Computed values

ωB97X-D3(BJ) run on formation of PtH(CH3O)(CH3)2(CO) from Pt(CH3)2(CO) and CH3OH by gas-phase oxidative addition (remark: a species has a lower, rearranged form; the path may end in a higher isomer of the product) finished: O···H distance for the cleaved bond in the product = 3.37 Å, Mayer bond order of the broken O-H bond in the product = 0.06, length of the new platinum–oxygen bond in the reaction product = 1.99 Å, MBO(Pt–O) for the new bond in the product = 0.69, length of the new platinum–hydrogen bond in the reaction product = 1.53 Å, MBO(Pt–H) for the new bond in the product = 0.84
ωB97X-D3(BJ) run on gas-phase oxidative addition Ir(C2H4)(acac) + CH3OH → IrH(C2H4)(CH3O)(acac), acac: acetylacetonate finished: O···H distance for the cleaved bond in the product = 2.92 Å, Mayer bond order of the broken O-H bond in the product = 0.03, length of the new iridium–oxygen bond in the reaction product = 1.94 Å, MBO(Ir–O) for the new bond in the product = 0.82, length of the new iridium–hydrogen bond in the reaction product = 1.53 Å, MBO(Ir–H) for the new bond in the product = 0.96